Computed values

With r2SCAN+rVV10, we obtain for LiBaPmSe3 (space group P21/m) a Ba 5p orbital occupancy per atom of 6.0, a barycentre of the filled part of the Ba 5p band referenced to the valence band edge E<sub>v</sub> of -12.39 eV, a Pm 5d orbital occupancy per atom of 1.8, a Se 4p orbital occupancy per atom of 5.1 and a barycentre of the filled part of the Se 4p band referenced to the valence band edge E<sub>v</sub> of -1.50 eV.
With r²SCAN, we obtain for FeNi9Si2 (space group P4/mmm) a Fe 3d orbital occupancy per atom of 6.5, an occupied Fe 3d band centre relative to E<sub>F</sub> of -3.83 eV, a Ni 3d orbital occupancy per atom of 8.8, an occupied Ni 3d band centre relative to E<sub>F</sub> of -2.32 eV, a Si 3p orbital occupancy per atom of 3.1 and an occupied Si 3p band centre relative to E<sub>F</sub> of -5.13 eV.
Calculations on YAuAl<sub>3</sub> intermetallic (space group Pnma, #62) with r²SCAN yield an Y 4d orbital occupancy per atom of 2.3, an occupied Y 4d band centre relative to E<sub>F</sub> of -2.18 eV, an Au 5d orbital occupancy per atom of 9.5, an occupied Au 5d band centre relative to E<sub>F</sub> of -6.53 eV, an Al 3p orbital occupancy per atom of 2.3 and an occupied Al 3p band centre relative to E<sub>F</sub> of -3.66 eV.
With r2SCAN+rVV10, we obtain for AlScAg₂Se₄ (space group No. 31) an Ag 4d orbital occupancy per atom of 9.8, a barycentre of the filled part of the Ag 4d band referenced to the valence band edge E<sub>v</sub> of -3.08 eV, a Sc 3d orbital occupancy per atom of 1.6, a barycentre of the filled part of the Sc 3d band referenced to the valence band edge E<sub>v</sub> of -2.17 eV, an Al 3p orbital occupancy per atom of 1.7 and a Se 4p orbital occupancy per atom of 4.8.
Calculations on YCuIn intermetallic (space group Pmma, #51) with r²SCAN yield an Y 4d orbital occupancy per atom of 2.2, an occupied Y 4d band centre relative to E<sub>F</sub> of -2.09 eV, a Cu 3d orbital occupancy per atom of 9.7, an occupied Cu 3d band centre relative to E<sub>F</sub> of -3.35 eV, an In 5s orbital occupancy per atom of 1.2 and an occupied In 5s band centre relative to E<sub>F</sub> of -5.87 eV.
With r2SCAN+rVV10, we obtain for C<sub>15</sub>H<sub>19</sub>AgBrN<sub>3</sub>O (space group P-1, #2) an Ag 4d orbital occupancy per atom of 9.8, a barycentre of the filled part of the Ag 4d band referenced to the valence band edge E<sub>v</sub> of -2.58 eV, a C 2p orbital occupancy per atom of 2.8, a barycentre of the filled part of the C 2p band referenced to the valence band edge E<sub>v</sub> of -5.58 eV, an O 2p orbital occupancy per atom of 4.6 and a barycentre of the filled part of the O 2p band referenced to the valence band edge E<sub>v</sub> of -4.73 eV.
With r²SCAN, we obtain for Sc<sub>2</sub>Mg<sub>3</sub>Zn<sub>2</sub> intermetallic (space group Cmmm, #65) a Sc 3d orbital occupancy per atom of 2.2, an occupied Sc 3d band centre relative to E<sub>F</sub> of -1.30 eV, a Zn 3d orbital occupancy per atom of 9.9 and an occupied Zn 3d band centre relative to E<sub>F</sub> of -7.29 eV.
With r²SCAN, we obtain for the lithium nitride LiN (space group Immm, #71) a N 2p orbital occupancy per atom of 3.8 and an occupied N 2p band centre relative to E<sub>F</sub> of -6.02 eV.